Computed values

rhombohedral ZrNbC₂ [R3̄m] by r²SCAN => theoretical density 7.16 g/cm3, energy relative to the most stable decomposition products -4 meV/atom, cohesive energy Ec 7.68 eV atom⁻¹, electronic density of states at the Fermi level N(EF) 0.31 per eV per atom
orthorhombic FeAl₆ [Cmcm] by r²SCAN => theoretical density 3.52 g/cm3, energy relative to the most stable decomposition products 6 meV/atom, cohesive energy Ec 3.87 eV atom⁻¹, electronic density of states at the Fermi level N(EF) 0.33 per eV per atom [experimental value: density = 3.45 g/cm³ (orthorhombic)]
tetragonal CuBe₂GaTe₄ [I4̄] by r2SCAN+rVV10 => theoretical density 5.60 g/cm3, energy relative to the most stable decomposition products 13 meV/atom, cohesive energy Ec 3.50 eV atom⁻¹
orthorhombic Li₂SiS₃ [Cmc2₁] by r²SCAN => theoretical density 1.95 g/cm3, energy relative to the most stable decomposition products -9 meV/atom, cohesive energy Ec 3.99 eV atom⁻¹ [experimental value: density = 1.97 g/cm³ (equilibrium orthorhombic, calculated from lattice parameters)]
cubic Ta₃Ru₄Cu [Im3̄m] by r²SCAN => theoretical density 14.06 g/cm3, energy relative to the most stable decomposition products 16 meV/atom, cohesive energy Ec 6.96 eV atom⁻¹, electronic density of states at the Fermi level N(EF) 0.39 per eV per atom
tetragonal Ca₂PF [I4₁/amd] by r²SCAN => theoretical density 2.56 g/cm3, energy relative to the most stable decomposition products 169 meV/atom, cohesive energy Ec 4.37 eV atom⁻¹
hexagonal FeNb₃Se₆ [P6₃22] by r²SCAN => theoretical density 6.59 g/cm3, energy relative to the most stable decomposition products 5 meV/atom, cohesive energy Ec 4.84 eV atom⁻¹, electronic density of states at the Fermi level N(EF) 0.49 per eV per atom
15R-ZnS by r²SCAN => theoretical density 4.13 g/cm3, energy relative to the most stable decomposition products -597 meV/atom, cohesive energy Ec 3.19 eV atom⁻¹ [experimental value: ZnS (phase not stated): density = 4100 kg/m³, or 4.1 g/cm³ (Ag-activated scintillator); ZnS (zinc blende, F-43m): cohesive energy = 609 kJ/mol]